Relaxed structures from a DFT study of As on Al's site at the As core of the 90° Shockley partial in AlAs (F-43m)

They can include metastable forms and reference structures, such as a clean host or a free molecule. Learned potentials proposed many of the starting structures, and made any amorphous part.

The defect in the dipole's cell (Al287As289, charge +2), relaxed in r2SCAN:
576
Lattice="19.6482 -19.728 0.0167 22.0094 19.728 -0.0284 0 0 16.0645" pbc="T T T"
As 20.441 -16.855 0.016
Al 22.735 -16.02 0.021
As 15.685 -13.561 0.013
As 22.635 -13.56 0.012
Al 18.011 -12.738 0.013
As 10.986 -10.286 0.02
As 17.98 -10.273 0.007
Al 20.303 -9.455 0.006
As 20.34 -6.991 0.003
As 27.238 -6.986 0.005
Al 22.659 -6.164 0.002
Al 29.549 -6.188 0.03
Al 8.617 -6.135 0.016
As 36.268 -3.783 0.003
As 8.534 -3.667 0.019
As 22.785 -3.699 -0.004
As 29.639 -3.723 0.034
Al 3.821 -2.868 0.015
Al 25.109 -2.872 -0.005
Al 1.116 0.418 0.024
As 35.468 2.849 0.025
As 21.187 2.874 -0.009
Al 23.521 3.716 -0.01
Al 37.802 3.705 -0.004
Al 16.676 3.754 -0.004
As 30.671 6.037 0.001
As 16.74 6.193 0.004
As 23.632 6.172 -0.005
Al 32.993 6.949 0.006
Al 19.045 7.002 -0.002
Al 25.964 6.986 -0.001
As 12.155 9.439 -0.009
As 19.063 9.452 0.006
As 26.002 9.45 -0.003
Al 14.457 10.233 0.027
Al 21.367 10.282 -0.004
Al 28.331 10.269 0.007
As 21.326 12.741 -0.004
As 28.307 12.74 -0.006
Al 16.718 13.495 0.001
Al 23.634 13.565 -0.01
As 23.521 16.024 -0.019
Al 18.877 16.839 -0.018
As 3.458 -0.42 0.084
Al 7.988 0.43 0.065
Al 30.616 3.525 0.133
As 14.428 12.675 0.073
Al 14.068 0.638 0.162
Al 31.942 -2.881 0.297
As 32.569 -0.499 0.698
Al 11.518 0.646 1.531
As 12.251 -3.608 1.87
As 34.768 -0.634 1.851
Al 24.358 0.426 1.939
As 10.96 2.983 1.939
As 16.982 -16.85 2.02
Al 19.294 -16.019 2.024
As 19.177 -13.562 2.019
As 26.064 -13.521 1.996
Al 14.48 -12.772 2.023
Al 21.486 -12.739 2.018
As 14.476 -10.289 2.014
As 21.452 -10.279 2.012
As 28.335 -10.266 2
Al 16.813 -9.46 2.017
Al 30.649 -9.511 2.012
Al 9.826 -9.423 2.03
Al 23.757 -9.448 2.013
As 30.645 -7.083 2.019
As 16.856 -6.987 2.017
As 23.788 -6.991 2.009
As 9.838 -6.926 2.021
Al 19.195 -6.171 2.012
Al 26.097 -6.183 2.008
Al 12.187 -6.1 1.957
As 5.042 -3.674 2.028
As 19.327 -3.705 2.013
As 26.192 -3.723 2.003
Al 14.677 -2.857 1.977
Al 21.668 -2.866 2.002
Al 28.498 -2.93 2.017
As 28.864 -0.48 1.961
As 15.186 -0.428 2.044
As 22.004 -0.414 1.982
Al 17.502 0.423 2
Al 39.319 0.423 1.972
As 4.232 2.868 2.006
As 17.75 2.873 2.002
As 24.68 2.875 1.989
Al 34.181 3.579 2.034
Al 20.064 3.71 2
Al 27.048 3.678 2.009
Al 6.484 3.765 1.974
Al 13.234 3.827 2
As 27.14 6.144 2
As 34.15 6.076 2.009
As 13.293 6.25 2.007
As 20.172 6.166 2.005
Al 29.498 6.919 2.025
Al 8.704 7.028 1.961
Al 15.606 7.001 2.014
Al 22.485 7.002 2.003
As 15.612 9.44 2.03
As 29.519 9.415 2.005
As 22.521 9.462 2.005
Al 17.909 10.26 2.014
Al 24.84 10.289 2.003
As 17.869 12.712 2.017
As 24.815 12.753 2
Al 20.159 13.552 2.003
Al 27.136 13.587 2.002
As 20.039 16.011 1.989
Al 22.328 16.849 1.985
As 22 19.304 1.991
Al 32.938 -6.302 2.129
Al 35.154 -3.051 2.051
Al 7.363 -2.8 2.059
Al 4.663 0.426 2.061
As 7.06 -0.345 2.184
As 31.768 2.736 2.171
As 32.898 -3.88 2.276
Al 31.155 0.311 2.468
As 11.815 -0.423 3.737
Al 11.178 -2.811 3.934
As 38.137 -0.426 3.939
Al 27.701 0.41 3.899
Al 35.758 0.404 3.916
As 20.451 -16.856 4.03
Al 22.748 -16.026 4.035
As 15.681 -13.573 4.024
As 22.632 -13.571 4.026
Al 18.007 -12.746 4.024
Al 24.924 -12.738 4.021
As 10.99 -10.285 4.034
As 17.981 -10.283 4.02
As 24.884 -10.289 4.018
Al 20.302 -9.461 4.019
Al 27.184 -9.488 4.011
Al 13.316 -9.421 4.015
As 27.184 -7.051 4.017
As 20.342 -6.998 4.016
As 13.339 -6.928 3.995
Al 29.5 -6.334 4.024
Al 22.658 -6.166 4.014
Al 15.696 -6.14 4.02
Al 8.682 -6.034 4.032
As 29.49 -3.918 4.009
As 15.796 -3.664 4.024
As 22.781 -3.705 4.008
As 8.71 -3.512 4.039
Al 3.802 -2.874 4.026
Al 18.181 -2.868 4.015
Al 25.1 -2.879 4.005
As 3.479 -0.419 4.033
As 18.531 -0.418 4.045
As 25.39 -0.423 3.975
Al 1.142 0.42 4.007
Al 14.085 0.429 4.043
Al 20.888 0.424 4.007
As 28.203 2.836 4.032
As 14.326 2.884 3.976
As 21.188 2.875 4.006
As 35.456 2.85 4.013
As 7.558 3.011 4.008
Al 16.629 3.707 4.006
Al 23.524 3.713 3.997
Al 37.796 3.693 3.992
Al 9.837 3.819 3.979
As 16.722 6.157 4.019
As 23.642 6.175 4.004
As 9.853 6.251 3.964
Al 12.149 7.036 4.01
Al 19.029 6.982 4.013
Al 25.975 7 4.004
Al 32.988 6.952 4.018
As 19.055 9.435 4.017
As 12.149 9.464 4.018
As 26.021 9.471 4.006
Al 14.467 10.211 4.05
Al 21.358 10.274 4.013
Al 28.356 10.3 4.007
As 21.32 12.733 4.009
As 28.362 12.791 4.001
Al 16.728 13.492 4.042
Al 23.626 13.559 4.004
As 23.507 16.018 3.994
Al 18.89 16.849 3.997
As 36.3 -3.786 4.066
Al 30.617 3.613 4.139
As 30.647 6.097 4.071
As 14.453 12.64 4.094
Al 31.706 -3.045 4.269
Al 8.043 0.617 4.285
As 31.173 -0.637 4.826
Al 10.366 0.642 5.383
As 28.857 -0.625 5.787
Al 39.32 0.417 5.946
As 10.974 2.96 5.943
As 16.965 -16.857 6.029
Al 19.284 -16.029 6.035
As 19.168 -13.569 6.035
As 26.063 -13.52 6.044
Al 14.515 -12.733 6.031
Al 21.479 -12.747 6.034
As 14.493 -10.262 6.019
As 21.443 -10.288 6.03
As 28.337 -10.267 6.021
Al 23.748 -9.459 6.024
Al 30.646 -9.494 6.046
Al 9.827 -9.418 6.04
Al 16.826 -9.449 6.026
As 16.866 -6.983 6.017
As 23.771 -7.006 6.025
As 9.84 -6.923 6.038
Al 19.201 -6.169 6.021
Al 26.08 -6.214 6.024
Al 12.187 -6.092 6.021
As 26.15 -3.764 6.022
As 5.017 -3.706 6.024
As 19.33 -3.707 6.014
As 12.247 -3.597 6.022
Al 28.46 -3.043 6.004
Al 35.131 -2.951 6.044
Al 21.669 -2.869 6.015
Al 7.327 -2.825 6.033
As 34.817 -0.487 5.951
As 21.996 -0.418 6.01
Al 24.318 0.442 5.986
As 4.225 2.872 6.035
As 17.732 2.867 6.019
As 24.66 2.888 6.011
Al 20.056 3.702 6.014
Al 27.015 3.708 6.006
Al 34.278 3.689 6.048
Al 6.485 3.764 6.04
Al 13.246 3.767 5.969
As 13.289 6.203 6.004
As 20.167 6.16 6.02
As 27.124 6.17 6.019
As 34.198 6.154 6.024
Al 8.708 7.023 5.987
Al 15.597 6.984 6.029
Al 22.484 6.993 6.013
Al 29.468 6.983 6.046
As 22.518 9.453 6.018
As 29.507 9.46 6.027
Al 17.914 10.239 6.031
Al 24.837 10.277 6.014
As 17.885 12.685 6.036
As 24.805 12.738 6.01
Al 20.166 13.552 6.019
Al 27.125 13.563 6.005
As 20.052 16.014 6.005
Al 22.339 16.855 6.005
As 22.027 19.313 5.985
As 30.643 -7.06 6.054
Al 32.947 -6.301 6.111
Al 14.656 -2.837 6.056
As 6.803 -0.416 6.14
As 15.002 -0.379 6.149
Al 4.51 0.416 6.085
Al 17.394 0.424 6.059
As 15.613 9.423 6.054
As 32.913 -3.865 6.198
As 31.945 2.828 6.159
Al 32.596 0.447 6.485
As 10.352 -0.393 7.703
Al 10.861 -2.819 7.949
As 25.509 -0.415 7.938
Al 27.882 0.427 7.88
Al 35.969 0.391 7.906
Al 9.87 3.797 7.949
As 20.443 -16.857 8.045
As 15.684 -13.564 8.043
As 22.635 -13.562 8.043
Al 18.01 -12.739 8.044
Al 24.918 -12.696 8.037
As 17.979 -10.275 8.039
As 24.897 -10.249 8.034
Al 20.301 -9.456 8.038
Al 13.324 -9.444 8.031
Al 27.205 -9.448 8.028
As 13.366 -6.967 8.009
As 20.338 -6.992 8.035
As 27.228 -6.996 8.035
Al 15.716 -6.166 8.03
Al 22.657 -6.164 8.032
Al 8.617 -6.13 8.047
As 36.288 -3.798 8.031
As 15.846 -3.702 8.025
As 22.781 -3.699 8.027
As 29.604 -3.749 8.048
Al 3.824 -2.87 8.047
Al 18.209 -2.882 8.028
Al 25.102 -2.865 8.018
As 18.561 -0.434 8.021
As 38.278 -0.436 7.986
Al 20.887 0.425 8.011
As 35.48 2.826 8.041
As 7.633 2.887 8.023
As 21.184 2.875 8.024
As 28.223 2.863 7.989
As 14.351 3.032 8.02
Al 23.517 3.717 8.019
Al 37.807 3.702 8.02
Al 16.676 3.753 8.03
As 30.644 6.121 8.05
As 9.854 6.229 7.99
As 16.74 6.192 8.039
As 23.63 6.174 8.027
Al 12.156 7.004 8.014
Al 19.046 6.999 8.032
Al 25.961 6.992 8.029
Al 32.988 6.962 8.03
As 12.155 9.436 8.026
As 19.065 9.449 8.042
As 26 9.455 8.028
Al 21.369 10.28 8.029
Al 28.326 10.282 8.034
As 21.329 12.739 8.027
As 28.305 12.75 8.024
Al 16.727 13.484 8.034
Al 23.637 13.563 8.022
As 23.524 16.023 8.013
Al 18.895 16.828 8.016
Al 22.736 -16.022 8.051
As 10.989 -10.276 8.052
Al 29.539 -6.214 8.054
As 8.534 -3.663 8.051
As 3.464 -0.421 8.114
Al 1.124 0.417 8.051
Al 7.989 0.429 8.096
Al 30.619 3.642 8.093
Al 14.461 10.222 8.062
As 14.436 12.663 8.107
Al 14.068 0.637 8.195
Al 31.922 -3.023 8.256
As 32.485 -0.618 8.767
Al 11.515 0.646 9.567
As 34.785 -0.613 9.81
As 12.252 -3.605 9.902
As 28.775 -0.473 9.931
As 16.993 -16.847 10.046
As 19.18 -13.56 10.05
As 26.065 -13.521 10.029
Al 14.482 -12.772 10.05
Al 21.488 -12.737 10.05
As 14.477 -10.288 10.045
As 21.453 -10.278 10.044
As 28.336 -10.265 10.032
Al 16.814 -9.459 10.048
Al 30.649 -9.51 10.045
Al 23.757 -9.447 10.045
As 16.857 -6.986 10.05
As 23.786 -6.991 10.04
Al 19.196 -6.17 10.044
Al 26.093 -6.183 10.037
Al 12.188 -6.095 9.988
As 19.328 -3.704 10.046
As 26.183 -3.722 10.029
Al 14.678 -2.856 10.01
Al 21.669 -2.865 10.034
Al 28.487 -2.934 10.035
As 22.004 -0.413 10.015
Al 17.503 0.422 10.035
Al 24.356 0.43 9.964
Al 39.351 0.431 10.001
As 4.232 2.867 10.038
As 17.75 2.872 10.036
As 24.68 2.878 10.019
As 10.96 2.984 9.973
Al 34.199 3.573 10.044
Al 20.065 3.709 10.034
Al 27.047 3.683 10.02
Al 6.484 3.764 10.007
Al 13.234 3.828 10.034
As 34.15 6.072 10.03
As 20.173 6.164 10.04
As 27.134 6.151 10.032
As 13.293 6.25 10.041
Al 8.704 7.028 9.994
Al 15.606 7.001 10.05
Al 22.486 7.002 10.037
As 22.523 9.462 10.039
As 29.51 9.453 10.043
Al 17.911 10.258 10.05
Al 24.841 10.289 10.038
As 24.816 12.754 10.034
Al 20.165 13.546 10.037
Al 27.137 13.588 10.037
As 20.048 16.004 10.025
Al 22.336 16.846 10.02
As 22.021 19.303 10.026
Al 19.304 -16.016 10.054
Al 9.826 -9.412 10.061
As 30.642 -7.078 10.052
As 9.839 -6.918 10.053
As 5.043 -3.673 10.063
Al 35.162 -3.045 10.053
Al 7.364 -2.799 10.093
As 15.186 -0.428 10.078
Al 4.664 0.426 10.094
As 31.744 2.788 10.136
Al 29.476 6.972 10.055
As 15.613 9.44 10.069
As 17.872 12.71 10.054
Al 32.939 -6.316 10.155
As 7.061 -0.345 10.217
As 32.905 -3.879 10.285
Al 31.001 0.425 10.397
As 11.815 -0.422 11.772
Al 27.693 0.418 11.93
Al 35.811 0.405 11.936
Al 27.187 -9.482 12.044
Al 13.32 -9.417 12.045
As 20.345 -6.996 12.048
As 27.185 -7.043 12.048
As 13.34 -6.925 12.026
Al 22.661 -6.164 12.047
As 29.484 -3.893 12.042
As 22.785 -3.703 12.041
Al 18.184 -2.867 12.048
Al 25.105 -2.878 12.039
Al 11.178 -2.811 11.967
As 25.388 -0.421 12.007
As 38.171 -0.433 11.96
Al 1.148 0.422 12.045
Al 20.895 0.423 12.043
As 14.326 2.884 12.009
As 21.192 2.874 12.04
As 35.486 2.856 12.029
As 7.558 3.012 12.041
Al 16.629 3.706 12.04
Al 23.528 3.711 12.031
Al 37.826 3.705 12.02
Al 9.837 3.821 12.013
As 23.643 6.173 12.04
As 9.853 6.254 11.998
Al 12.15 7.04 12.044
Al 19.029 6.982 12.047
Al 25.975 6.998 12.04
Al 32.997 6.961 12.038
As 26.021 9.469 12.042
Al 21.36 10.273 12.047
As 21.322 12.732 12.046
As 28.361 12.796 12.041
Al 23.628 13.559 12.04
As 23.509 16.018 12.031
Al 18.897 16.841 12.029
As 20.453 -16.854 12.064
Al 22.75 -16.024 12.068
As 15.687 -13.564 12.054
As 22.634 -13.568 12.059
Al 18.014 -12.741 12.056
Al 24.926 -12.735 12.053
As 10.993 -10.278 12.062
As 17.984 -10.278 12.052
As 24.887 -10.285 12.051
Al 20.305 -9.458 12.052
Al 29.499 -6.32 12.059
Al 15.698 -6.138 12.052
Al 8.682 -6.033 12.067
As 36.289 -3.765 12.089
As 15.798 -3.662 12.057
As 8.71 -3.51 12.073
Al 3.804 -2.874 12.062
As 3.483 -0.419 12.069
As 18.536 -0.417 12.08
Al 14.085 0.429 12.076
As 28.205 2.844 12.051
Al 30.6 3.673 12.106
As 30.644 6.139 12.086
As 16.723 6.157 12.053
As 19.056 9.435 12.053
As 12.149 9.47 12.052
Al 14.465 10.223 12.085
Al 28.353 10.307 12.051
As 14.447 12.658 12.134
Al 16.725 13.503 12.07
Al 31.724 -3.087 12.286
Al 8.043 0.618 12.319
As 31.066 -0.648 12.687
As 32.906 0.803 13.092
Al 10.365 0.643 13.418
As 28.836 -0.601 13.854
As 16.868 -6.979 14.05
As 19.334 -3.706 14.047
Al 21.674 -2.868 14.05
As 34.851 -0.466 14.008
As 22.009 -0.418 14.048
Al 24.336 0.439 14.031
Al 39.317 0.425 13.99
As 24.668 2.885 14.046
As 10.975 2.961 13.976
Al 20.058 3.701 14.047
Al 27.023 3.701 14.04
Al 13.246 3.769 14.001
As 13.289 6.205 14.035
Al 8.709 7.027 14.02
Al 22.484 6.992 14.048
Al 24.837 10.275 14.05
As 24.805 12.737 14.046
Al 27.125 13.563 14.044
As 20.047 16.016 14.043
Al 22.336 16.856 14.038
As 22.023 19.315 14.019
As 16.967 -16.851 14.067
Al 19.288 -16.026 14.07
As 19.17 -13.566 14.068
As 26.064 -13.517 14.077
Al 14.529 -12.722 14.064
Al 21.482 -12.744 14.067
As 14.497 -10.254 14.051
As 21.446 -10.285 14.063
As 28.338 -10.261 14.054
Al 23.751 -9.456 14.057
Al 30.646 -9.484 14.079
Al 9.828 -9.424 14.073
Al 16.831 -9.445 14.058
As 23.776 -7.002 14.058
As 30.638 -7.047 14.088
As 9.84 -6.927 14.071
Al 32.936 -6.27 14.15
Al 19.204 -6.167 14.054
Al 26.086 -6.209 14.061
Al 12.187 -6.094 14.054
As 26.16 -3.757 14.057
As 5.017 -3.706 14.061
As 12.247 -3.598 14.055
Al 28.474 -3.036 14.067
Al 35.093 -2.976 14.072
Al 7.327 -2.825 14.068
Al 14.656 -2.837 14.089
Al 4.51 0.418 14.121
Al 17.395 0.423 14.091
As 4.225 2.874 14.069
As 17.734 2.867 14.051
As 31.966 2.876 14.112
Al 34.331 3.725 14.071
Al 6.485 3.766 14.073
As 20.168 6.159 14.053
As 27.128 6.161 14.054
As 34.207 6.177 14.052
Al 15.596 6.989 14.06
Al 29.474 6.963 14.09
As 15.611 9.429 14.086
As 29.511 9.446 14.066
As 22.519 9.452 14.052
Al 17.911 10.247 14.061
As 17.879 12.696 14.066
Al 20.164 13.554 14.053
As 6.802 -0.416 14.174
As 15.002 -0.379 14.182
As 32.867 -3.826 14.271
As 10.35 -0.395 15.736
As 13.365 -6.971 16.042
Al 10.86 -2.821 15.981
As 25.531 -0.424 15.986
As 38.236 -0.427 16.005
Al 20.889 0.424 16.044
Al 27.911 0.413 15.998
Al 35.913 0.417 16.04
As 28.215 2.844 16.035
Al 9.869 3.799 15.981
As 9.854 6.231 16.021
Al 12.156 7.007 16.045
Al 24.919 -12.692 16.069
As 24.901 -10.245 16.067
Al 13.323 -9.449 16.065
Al 27.208 -9.439 16.062
Al 15.715 -6.168 16.063
As 15.846 -3.703 16.058
Al 18.209 -2.882 16.06
As 18.563 -0.435 16.052
As 7.634 2.888 16.056
As 14.353 3.033 16.05
